Computed values

1. YCrO3 in C2/c: r2SCAN+U average volume of yttrium atoms by Bader partitioning 12.4 Å3, average volume of chromium atoms by Bader partitioning 7.4 Å3, average volume of oxygen atoms by Bader partitioning 11.8 Å3
2. Sr2Rh3Ga in R-3m: r²SCAN average volume of strontium atoms by Bader partitioning 16.8 Å3, average volume of rhodium atoms by Bader partitioning 21.6 Å3, average volume of gallium atoms by Bader partitioning 16.2 Å3
3. BaYAu2 in P4/mmm: r²SCAN average volume of barium atoms by Bader partitioning 27.4 Å3, average volume of yttrium atoms by Bader partitioning 15.6 Å3, average volume of gold atoms by Bader partitioning 32.5 Å3
4. NbAt4 in C2/m: r2SCAN+rVV10 average volume of niobium atoms by Bader partitioning 16.4 Å3, average volume of astatine atoms by Bader partitioning 44.5 Å3
5. HgReO4 in P21/c: r2SCAN+rVV10 average volume of mercury atoms by Bader partitioning 23.0 Å3, average volume of rhenium atoms by Bader partitioning 11.6 Å3, average volume of oxygen atoms by Bader partitioning 15.9 Å3
6. AcNiSi3 in I4mm: r²SCAN average volume of actinium atoms by Bader partitioning 22.4 Å3, average volume of nickel atoms by Bader partitioning 15.0 Å3, average volume of silicon atoms by Bader partitioning 17.5 Å3
7. La8Ge3SbTe4 in R-3m: r2SCAN+rVV10 average volume of lanthanum atoms by Bader partitioning 24.4 Å3, average volume of germanium atoms by Bader partitioning 38.4 Å3, average volume of antimony atoms by Bader partitioning 42.7 Å3, average volume of tellurium atoms by Bader partitioning 43.7 Å3
8. Hg3ZrS2Cl6 in P21/c: r2SCAN+rVV10 average volume of mercury atoms by Bader partitioning 23.1 Å3, average volume of zirconium atoms by Bader partitioning 11.6 Å3, average volume of sulfur atoms by Bader partitioning 24.8 Å3, average volume of chlorine atoms by Bader partitioning 29.6 Å3